Computed values

formula, space group, case, functional, remark, result
A15 Nb3Si, Pm-3n, "Mn substituting for Si, 25% Mn", PBEsol+DMFT, -, maximum PM-phase persistent d-shell moment 0.670 μ_B; maximum equal-time d-shell moment 2.341 μ_B
Al₃MnSi₂Y₃, P-62m, -, PBEsol+DMFT, not the ground state, maximum PM-phase persistent d-shell moment 2.334 μ_B; maximum equal-time d-shell moment 2.798 μ_B
SrNi4O8, R-3m, -, PBEsol+DMFT, -, maximum PM-phase persistent d-shell moment 1.670 μ_B; maximum equal-time d-shell moment 1.768 μ_B
Al₃Nb₂TaW₆, Immm, -, PBEsol+DMFT, -, maximum PM-phase persistent d-shell moment 0.033 μ_B; maximum equal-time d-shell moment 1.616 μ_B; mass enhancement factor 1.003